Calculated properties

A Gd atom occupying an In lattice site in GaInO₄Zn [R3m, rhombohedral] (ordered model, neutral, 1e20 defects/cm³, averaged over directions) was studied in r2SCAN + T-matrix and Boltzmann transport (remark: this method missed its lab check; the real, disordered material conducts heat much less well; probably a little high, from the phonon mesh), where its reduction of the lattice thermal conductivity at 300 K equals 9.3 % and its added thermal resistivity at 300 K equals 4.3 m K/kW.

Within CCSD(T)//PBE0-D3(BJ), the gas-phase reaction NiF2 + H2 → NiHF + HF (remark: not checked against measurements; the saddle lies below the separated products; the program warned about an electronic state; oxidative addition wasn't searched) is found to have an activation enthalpy at 298 K (one step, from separated reactants) of 87.1 kJ/mol.

ε-TaN(101̄1), N-terminated, with one top-plane N replaced by Zr (Zr relaxes off the site) was studied in BEEF-vdW on rescaled rev-vdW-DF2 geometries (remark: the same calculation in rev-vdW-DF2 missed its lab check on pure metals; reference state: metastable, as a structure with a displaced host atom lies over 1 eV lower), where its segregation energy (from the like site 4.8 Å deep, negative if this site is favored) equals -7.89 eV.

The O-Si pair (O_P–Si_Ga) in GaP (charge +1, spin 1/2, about Cs symmetry, nucleus: Si with 1 O at 1.64 Å and 3 P at 2.27 to 2.34 Å, part of the defect, 3.9 Å from the atom with the most spin) was studied in HSE06 hybrid DFT (remark: this charge is never the stable one), where its net spin on the atom (in its Voronoi cell) equals 0.020 electrons, its net s spin on the atom (in its PAW sphere) equals 0.001 electrons and its net p spin on the atom (in its PAW sphere) equals 0.007 electrons.

Within HSE06 hybrid DFT, the B-vacancy pair (B_C–V_C) in 4H-CSi (on the quasi-cubic site of C and the quasi-cubic site of C, net spin 0 μB at charge +1 and 1 μB at charge 0) is found to have a transition level above valence band (+1/0) of 1.95 eV and a transition level below conduction band (+1/0) of 1.19 eV.

Within DD-PBE0 on HSE06 geometries, a vanadium atom occupying a Mg lattice site in MgO (charge 0, spin 3/2, about Oh symmetry, nucleus: V with 6 O at 2.14 Å, part of the defect and with the most spin) is found to have a net spin on the atom (in its Voronoi cell) of 2.688 electrons.

The reaction Zr* + 4 F* + 3 H2O(g) → Zr vacancy + ZrF(OH)3(g) + 3 HF(g) at a top Zr atom (originally bonded to 6 F; already out on the surface, 6.4 Å from its lattice site) on fluorinated monoclinic ZrO2(-111), with 18.0 F per nm² (in a rebuilt form of the surface, 1.33 nm² cell) was studied in RPBE//r2SCAN+rVV10 (remark: r2SCAN+rVV10 missed its lab check on which materials etch; the surface has many rebuilt forms, and lower ones may exist; the surface is metastable, as it has a lower form), where its overall reaction energy per atom removed equals 2.70 eV.

A Zr atom (bonded to 4 Cl, and to F of the surface) of intact adsorbed ZrCl4 on β-Si₃N₄(0001) surface with 6.0 F and 6.0 NH per nm² (coverage 0.67 per nm²) was studied in r2SCAN ΔSCF on r2SCAN+rVV10 geometries (remark: not checked against measurements; less sure, as electrons probably drifted into a level that the hole pulls down; less sure for a transition metal in a compound), where its core-level Zr 3d5/2 binding-energy shift (relative to Zr bonded to 4 Cl in gaseous ZrCl4) equals -1.11 eV and its final-state (screening) part of the Zr 3d5/2 shift (relative to Zr bonded to 4 Cl in gaseous ZrCl4) equals -0.88 eV.

Within r2SCAN meta-GGA, an In atom (with a share of the trapped electrons; neighbours O at 2.08, 2.15, 2.27 and 2.33 Å; nearest metal In at 2.83 Å; 1.94 Å from the defect) at an O vacancy (charge 0; the missing O was bonded to 2 In and 1 Ga; nearest metals In at 1.7 Å, In at 1.9 Å, Ga at 2.0 Å, In at 3.6 Å and In at 3.8 Å) in a-In-Ga-O (cation ratio In:Ga = 2:1) (remark: not checked against measurements; a learned potential made the glass; with the core hole its sign may differ) is found to have an initial-state In 1s binding-energy shift (relative to its element's mean in the defect-free film) of 0.10 eV and an initial-state In 1s binding-energy shift (relative to the same atom without the defect) of -0.03 eV.

Within binary-encounter-Bethe (BEB) theory on Hartree-Fock orbitals with an ωB97M-V threshold, gaseous TeCl(NHtBu) (name: (tert-butylamido)chlorotellurium) (remark: not checked against measurements) is found to have a total electron-impact ionization cross section at 10 eV of 0.555 Å², a total electron-impact ionization cross section at 12 eV of 1.30 Å², a total electron-impact ionization cross section at 15 eV of 3.35 Å², a total electron-impact ionization cross section at 20 eV of 7.92 Å², a total electron-impact ionization cross section at 30 eV of 14.4 Å² and a total electron-impact ionization cross section at 50 eV of 19.5 Å².

A Si atom (bonded to 2 O at 1.60 to 1.61 Å, 1 Cl at 2.03 Å and 1 Si at 2.32 Å; bonded to the added Cl; 1.3 Å into the amorphous SiO2 from the interface) at a Si dangling bond (backed by two O and one Si) with added Cl (charge 0; 1.8 Å into the amorphous SiO2 from the interface) in a stack of SiO2 on Si(110) was studied in PBEsol ΔSCF on HSE06 geometries (remark: atoms' shifts narrowly missed their lab check; one small model of the interface; the frozen core made Si's shifts 12% too large in test molecules; includes this model's interface dipole), where its core-level Si 2p binding-energy shift (relative to the mean line inside the Si without the defect) equals 2.31 eV, its initial-state part of the Si 2p shift (relative to the mean line inside the Si without the defect) equals 1.16 eV and its final-state (screening) part of the Si 2p shift (relative to the mean line inside the Si without the defect) equals 1.15 eV.

Within HSE06-D3(BJ)//r2SCAN+rVV10, the ligand transfer F* + SiHCl(CH3)2 → H* + SiFCl(CH3)2, which hands H to a top Si atom (originally bonded to 3 O and 1 F) on α-cristobalite SiO₂(101) at a surface fluorine density of 4.9 nm⁻² (1.63 nm² cell) (remark: r2SCAN+rVV10 missed its lab check on barriers) is found to have an activation barrier (from the adsorbed state) of 1.79 eV, a transition-state energy (relative to the separated reactants) of 1.33 eV, a reverse barrier (from the adsorbed products) of 1.80 eV and an overall barrier (largest rise from any state to a later one, desorption included) of 1.79 eV.